Simulation summary

HfZrMo4 (F-43m), neutral Zr vacancy, 24-atom host supercell, chemical potentials taken from the elemental phases
functional: PBE
defect formation enthalpy ΔH_f: 5.4 eV

CoSi2 (cobalt disilicide) (I4/mmm), neutral Si vacancy, -1.2% biaxial (001) strain, 24-atom supercell, Si-rich conditions
functional: PBE
defect formation enthalpy ΔH_f: 2.4 eV

AlIr (R-3m), neutral interstitial H atom, supercell size: 32 atoms, chemical potential limit: Al-rich
functional: LDA
defect formation enthalpy ΔH_f: 0.4 eV

BaSrTi2O6 (BST50) (I4mm), neutral O interstitial, 30-atom host supercell, chemical potentials taken from the elemental phases
functional: SevenNet-0 (machine-learned potential)
defect formation enthalpy ΔH_f: 1.4 eV